First-principles data

orthorhombic IrGeP (space group Pmn2₁) by r2SCAN with spin–orbit coupling (remark: The undoped crystal's own electrons and holes change the coefficient by 10 μV/K or more up to 10¹⁸ per cm³ at 300 K, up to 10¹⁹ at 600 K and up to 10²⁰ at 900 K, and the second set's often at heavier doping and lower temperature too. Those values hang on the gap, and on giving electrons and holes the same relaxation time. r2SCAN usually makes a gap too narrow. HSE06 gives these bands a gap of 0.45 eV) => undoped carriers of each sign (300 K) 5.5e+17 per cm³, undoped carriers of each sign (600 K) 9.8e+18 per cm³, undoped carriers of each sign (900 K) 4.4e+19 per cm³